DFT results

[LAK] BPd2 (Pnnm), r²SCAN geometry, c < a < b setting: ballistic conductance per area (across the (001) plane) = 0.420 ×10¹⁵ S/m², ballistic conductance per area (across the (100) plane) = 0.579 ×10¹⁵ S/m², ballistic conductance per area (across the (010) plane) = 0.853 ×10¹⁵ S/m², ballistic conductance per area (across the (110) plane) = 0.689 ×10¹⁵ S/m², ballistic conductance per area (across the (101) plane) = 0.508 ×10¹⁵ S/m², ballistic conductance per area (across the (011) plane) = 0.538 ×10¹⁵ S/m²
[DFT-r2SCAN] C-type yttrium oxide, Ge_i diffusion, path: the lowest for long-range travel, charge +4 (remark: not checked against measurements): lowest principal value of the saddle's elastic dipole less the ground state's orientation average (positive if it expands the crystal) = -16.3 eV, middle principal value of the saddle's elastic dipole less the ground state's orientation average (positive if it expands the crystal) = -6.3 eV, highest principal value of the saddle's elastic dipole less the ground state's orientation average (positive if it expands the crystal) = 3.8 eV
[r2SCAN ΔSCF on r2SCAN+rVV10 geometries] clean a-Al2O3 slab, surface Al atom (bonded to 5 O; 2.4 Å below the adsorbate-free surface's top heavy atom) beside reacted AlMe3 (split into C2H6Al (on Al and O) and CH3 (on Al)), adsorption density 0.90 nm⁻² (remark: its lab check passed, but had no case like this; one small patch, and a learned potential made the glass; other products may be lower): core-level Al 2p3/2 binding-energy shift (relative to the substrate's own line) = 0.00 eV, initial-state part of the Al 2p3/2 shift (relative to the substrate's own line) = -0.11 eV, final-state (screening) part of the Al 2p3/2 shift (relative to the substrate's own line) = 0.11 eV
[optB88-vdW//rev-vdW-DF2] layer of F adatoms on the Si-terminated (111) surface of CoSi2, 1.12 nm² surface supercell (remark: not checked against measurements; the surface itself rearranges; may be far too high, as forms that rebuild the surface were set aside): mean formation energy per adsorbate (16.1 per nm², against F2(g)) = -3.80 eV, mean formation energy per adsorbate (17.0 per nm², against F2(g)) = -3.76 eV
[r2SCAN+rVV10 on rev-vdW-DF2 geometries] bare Cu2O(111), ordered monolayer of the thiol C7H8S (R-SH → RS* + H*, R = benzyl, H* on a surface anion), 3.23 molecules per nm², 1 per cell (remark: not checked against measurements; a non-stoichiometric surface may be more stable; includes a rearrangement of the surface): reaction energy per molecule (from the uncoated surface and the gas, negative if favourable) = -2.32 eV
[PBE0-D3(BJ)//ωB97X-D3(BJ)] gas-phase dissociative ionization e⁻ + GaF3(OMe2) → GaF3⁺ + Me2O + 2 e⁻ (remark: not checked against measurements): thermochemical threshold energy at 0 K = 14.88 eV
[RPBE//rev-vdW-DF2] dissociation of adsorbed CH2C into adsorbed CHC and H on W(110) (remark: not checked against measurements): reaction energy (each species adsorbed separately) = -1.09 eV
[r2SCAN with HSE06 band edges] ferroelectric lithium tantalate (R3c), tantalum-site hafnium (remark: the carriers may be the host's own; a charge may not be stable; this method missed its lab check): highest stable charge = 3 e
[B2GP-PLYP-D3(BJ)//ωB97X-D3(BJ)] dissociative attachment of a free electron to GeHBr (gas phase, products GeH⁻ and Br) (remark: not checked against measurements): thermochemical threshold energy at 0 K = 2.37 eV
[rev-vdW-DF2] CHC(CF3)O* + O* → CC(CF3)O* + OH* on Rh(211) (remark: this method missed its lab check): activation barrier from the separately adsorbed reactants = 0.79 eV
[PBE0-D3(BJ)//ωB97X-D3(BJ)] gas-phase dissociative electron attachment e⁻ + GaMe(NMe2) → Ga(NMe2) + CH3⁻ (remark: not checked against measurements): thermochemical threshold energy at 0 K = 1.21 eV
[rev-vdW-DF2] reaction Mo((CH3)3CN)2(N(CH3)2)2* → Mo((CH3)3CN)2(CH3NCH2)(N(CH3)2)* + H* on Si-terminated Mo3Si(110) (remark: this method puts whole depositions too far uphill): reaction energy (each species adsorbed separately) = 0.30 eV
[PW6B95-D3(BJ)//ωB97X-D3(BJ) (ωB97X-V for some structures)] the gas-phase reaction Ru(C6H6) + Si(NH2)4 → RuH(NHSi(NH2)3)(C6H6), second reactant: a molecular model of an amino group; surface modeled: silicon nitride (remark: not checked against measurements; the new group bends back onto the metal, which a surface may not allow): reaction enthalpy at 298 K = -188.2 kJ/mol
[PBEsol on r2SCAN+rVV10 geometries] SrHfO3 (perovskite, 8 f.u.) with 1 Ga-for-Hf and 1 Nb-for-Hf substitutions, most stable configuration found, fully relaxed, P-1 symmetry, pseudocubic a ≤ b ≤ c (remark: not checked against measurements): mean Born effective charge of Nb along a = 7.12 e, mean Born effective charge of Nb along b = 7.21 e, mean Born effective charge of Nb along c = 6.54 e, mean Born effective charge of Ga along a = 3.76 e, mean Born effective charge of Ga along b = 3.79 e, mean Born effective charge of Ga along c = 4.33 e
[PBE0-D3(BJ)] the gas-phase reaction AlH(CH3)2 → Al(CH3) + CH4 (remark: the same calculation in ωB97M-V missed its lab check on main-group barriers): activation enthalpy at 298 K (one step) = 294.0 kJ/mol, activation entropy at 298 K and 1 bar (one step) = -3 J/(mol K)
[HSE06-D3(BJ)//r2SCAN+rVV10 with a ωB97M-V cluster correction] Ge(110) with a single hydrogen atom chemisorbed on each first-layer germanium atom, etch step (*Ge)(*GeH)2GeH + NH3(g) → (*Ge)(*GeH)GeH(NH2) + *GeH2 (NH3 breaking the Ge-Ge chain bond), 1.36 nm² supercell (remark: not checked against measurements): adsorption energy before reaction (negative if bound) = -0.17 eV, reaction energy (from the separated reactants to the product) = 1.16 eV
[RPA@PBEsol//r2SCAN+rVV10] EtOH/Mo(110) (clean surface), coverage 0.89 × 10¹⁴ cm⁻², molecular state (remark: not checked against measurements): adsorption energy (negative if bound) = -0.77 eV
[HSE06 on r2SCAN geometries] amorphous InGaZnO_x (In/Ga/Zn molar ratio 10/1/1), Zn atom (bonded to 4 O at 1.87 to 2.20 Å), quenched sample no. 1, free of defects (remark: such values missed their lab check; a learned potential made the glass): quadrupole coupling C_Q of ⁶⁷Zn = 46.5 MHz
[rev-vdW-DF2] dissociation of adsorbed CH3CNCH3 into adsorbed CH3NCCH2 and H on Cu(111): C-H distance in the transition state (breaking bond) = 1.77 Å, magnitude of the transition state's imaginary frequency (rigid slab) = 1019 cm-1, net Bader charge on the adsorbate in the transition state = -0.66 e, zero-point correction to the forward barrier = -0.19 eV
[ωB97M-V//ωB97X-D3(BJ)] gaseous SiMe3(NHtBu), name: (tert-butylamino)trimethylsilane: N 2p share of the orbital emptied by vertical ionization = 71 %, C 2p share of the orbital emptied by vertical ionization = 20 %, root-mean-square radius of the orbital emptied by vertical ionization = 1.7 Å
[RPBE on r2SCAN+rVV10 geometries] Pb adatom on freestanding h-BN monolayer with one B vacancy and 3 O substituents on its rim (remark: the same calculation in r2SCAN+rVV10 missed its lab check): binding energy (at its deepest site, against the free atom, positive if bound) = 0.02 eV, energy relative to the free atom (at the transition state for passing through) = 5.43 eV, energy relative to an adatom on the pristine sheet (at its deepest site) = -0.01 eV, energy relative to an adatom on the pristine sheet (at the transition state for passing through) = 5.45 eV
[scalar-relativistic CCSD(T)] isolated He⁰–Nb⁰ atom pair, lowest state found, referenced to the free atoms (remark: not checked against measurements): interaction energy (0.3 Å apart) = 744.8 eV, interaction energy (0.35 Å apart) = 534.7 eV, interaction energy (0.4 Å apart) = 389.4 eV, interaction energy (0.45 Å apart) = 286.4 eV, interaction energy (0.5 Å apart) = 212.8 eV, interaction energy (0.6 Å apart) = 122.2 eV
[HSE06 (partly with r2SCAN force constants) + T-matrix and Boltzmann transport] zinc-blende GaAs (F-43m), W on Ga's site, charge +1, 2 unpaired electrons, no free-carrier scattering, 1e20 defects/cm³, 300 K, relaxation-time approximation (remark: the same calculation in r2SCAN missed its lab check on dopants that give free carriers; the defect's scattering is probably a little low; leaves out scattering by the defect's spin or reorientation): phonon frequency (below which 50% of the heat is carried) = 1.5 THz, phonon mean free path (below which 50% of the heat is carried) = 180 nm
[PBE0-D3(BJ)] gaseous BF3(AsH3): B-F distance (centre to ligand) = 1.315 Å, B-As distance (centre to ligand) = 3.145 Å, intrinsic atomic orbital charge on the central B = 1.02 e, Bader charge on the central B = 2.48 e